First-principles data

Crystal  Symmetry  Case  Theory  Remark  Result  experimental value
BeHgZnS3  No. 44  -  hybrid DFT (HSE06)  -  theoretical smallest direct gap 2.357 eV; median energy of the optical transitions 7.182 eV  -
BiO2  No. 15  under biaxial strain of +3% in the (100) plane  optB88-vdW  -  theoretical smallest direct gap 0.971 eV  unstrained BiO2 (monoclinic, C2/c): optical gap 2.0 eV (powder, UV-Vis diffuse reflectance)
LaSb  P63/mmc  -  hybrid DFT (HSE06)  doubtful: the gap is so narrow that the bands may be crossed or inverted  theoretical smallest direct gap 0.653 eV  -
Fe2P2N3Br3  P1  -  TPSSh  doubtful  theoretical smallest direct gap 1.399 eV  -
SrPbMo2O8  No. 82  uniaxial strain ∥ [001]: +1.6%  hybrid DFT (HSE06)  -  theoretical smallest direct gap 4.747 eV; energy relative to the unstrained cell 0.700 meV/atom; uniaxial stress, positive in tension 1.113 GPa  -
Ba2ZrSTe2Se  Immm  -  B3PW91  -  theoretical smallest direct gap 1.010 eV  -
C3H9ClPb  No. 11  -  r²SCANh  -  theoretical smallest direct gap 5.008 eV  -
ZrHf2SeS5  No. 8  -  hybrid DFT (HSE06)  -  theoretical smallest direct gap 2.298 eV  -
C6H10O3  No. 145  -  GW (G₀W₀@HSE06)  -  theoretical smallest direct gap 8.688 eV  -
ordered Ga0.5Al0.5As  No. 26  -  GW (G₀W₀@r²SCAN)  -  theoretical smallest direct gap 2.013 eV  -
CsO2Cl  Cmcm  +1.5% biaxial strain in the (100) plane  DFT (r2SCAN)  -  theoretical smallest direct gap 3.226 eV  -
In2Se5  No. 9  uniaxial strain ∥ [100]: -1%  HLE16  -  theoretical smallest direct gap 1.733 eV  -